Rb2OsBr6 (I4/mmm) by r2SCAN+rVV10 → average on-site plus induced spin moment μ_s per Os 2 Bohr magnetons